{"formula": "Eu3Ge2As4", "sg": "P21/c", "xc": "r2SCAN+rVV10", "Bader volume averaged over Eu sites [Å3]": 20.7, "Bader volume averaged over Ge sites [Å3]": 18.8, "Bader volume averaged over As sites [Å3]": 32.0}
{"formula": "C28H32CdN2O4P2S4", "sg": "P-1", "xc": "r2SCAN+rVV10", "bulk modulus B_0 [GPa]": 11}